Au4 Pd1 Y1 in R3m, no. 160 / PET-MAD-S 1.6 (machine-learned potential) (remark: without LO-TO splitting) / top zone-centre optical mode 248 1/cm
Ba1 N2 O8 Zr1 in P-3m1, no. 164 / DFT (PBEsol) (remark: without LO-TO splitting) / top zone-centre optical mode 1097 1/cm
Cu1 In1 Pd1 Ti1 in F-43m, no. 216 / PET-OMat-S (machine-learned potential) (remark: without LO-TO splitting) / top zone-centre optical mode 191 1/cm
MoPt2-type VNi2, +3% strain applied along the [001] axis / DFT (PBEsol) (remark: without LO-TO splitting) / top zone-centre optical mode 274 1/cm